[r²SCAN+D4] AlSe in C2/m, ultrathin sheet, 2-layer: ionization energy = 5.21 eV
[revPBE] Ga2TeSe, neutral Te vacancy (site 3 of 3) in a sheet, 36-atom cell (remark: doubtful): ionization energy = 5.10 eV
[PBEsol] GaAl2Bi3 (010) in Imm2, 20.2 Å slab: ionization energy = 4.25 eV
[SCAN] Al2Se3 (010) in Cc, 13.4 Å slab: ionization energy = 6.31 eV
[HSE03] wurtzite AlAs (10-10) in P6_3mc, 6.9 Å slab: ionization energy = 5.74 eV; vs experiment: AlAs (F-43m): ionisation energy = 6 eV
[PBEsol] Cu2GeSe3 (010) in Cc, 11.7 Å slab: ionization energy = 4.93 eV
[r²SCAN+rVV10] ordered TiNCl0.5Br0.5 in Pmm2, ultrathin sheet, 3-layer (remark: doubtful): ionization energy = 5.74 eV
[TPSS] scheelite LaNbO4 (001), 11.7 Å slab: ionization energy = 6.91 eV
[PBEsol] HfO2, (100) thin film, approximately 10 Å thick: ionization energy = 7.05 eV
[r²SCAN+D4] BiSbTe3 in Cm, sheet, 2 layers: ionization energy = 4.94 eV
[PBE] NaSbSSe (11-20) in R3m, 8.1 Å slab: ionization energy = 4.50 eV
[PBE] wurtzite MgO in P63mc, (10-10) surface, 8.6 Å film: ionization energy = 5.42 eV; vs experiment: MgO (Fm-3m): ionisation energy = 6.7 eV (MIES)
[HSEsol] Pb3S2Se (010) in Immm, 12.0 Å slab: ionization energy = 4.81 eV
[optB88-vdW] ordered Hf0.75Zr0.25Se2 in C2/m, ultrathin sheet, 2-layer: ionization energy = 5.90 eV
[PBEsol] SnO, ultrathin sheet (remark: doubtful: the cells may differ in a second way, such as a distortion that only some of them made, so their differences needn't come from the stated change): ionization energy = 5.41 eV
[PBE] MgTe (10-10) in P6_3mc, 8.0 Å slab: ionization energy = 5.65 eV